Crystal & System & Method & Remark & Result \\
\hline
thermally activated rhodium ALD on (111)-oriented Rh with (η5-C5H5)Rh(η2-C2H4)2, NH$_{3}$ and H$_{2}$ pulsed in that order & doses: 10 Pa for 2 s then 100 Pa for 10 s then 100 Pa for 10 s, with 5 s purges & a mean-field microkinetic model on rev-vdW-DF2 (worse than guessing on published processes) & this model missed its lab check; the model has no sink for the precursor's carbon, so any that stays limits growth; self-limited growth & net Rh growth per cycle (300 °C) 2.1 atoms/nm²; net Rh growth per cycle (400 °C) 2.3 atoms/nm² \\
ABC-type thermal ALD process (A = RhH(PF$_{3}$)$_{4}$, B = SiCl$_{4}$, C = H$_{2}$) for RhSi on Si-terminated RhSi(011) in the MnP structure (lattice constants b < a < c) & doses: 10 Pa for 2 s then 100 Pa for 10 s then 100 Pa for 10 s, with 5 s purges & a mean-field microkinetic model on r2SCAN+rVV10//rev-vdW-DF2 (worse than guessing on published processes) & this model missed its lab check; growth from the precursor alone may be false; no growth of RhSi, with solid Rh2P favoured; that may be false, as this functional puts deposition too far uphill; not yet steady & net Rh growth per cycle (300 °C) 0.043 atoms/nm²; net Si growth per cycle (300 °C) 0.021 atoms/nm² \\